{"compound": "ordered Mg₆ZnIn₁.₅Ga₀.₅", "space_group": "#174", "system": "(10-10) plane strained biaxially by +1%", "method": "r2SCAN", "calculated band gap Eg [eV]": 0.00}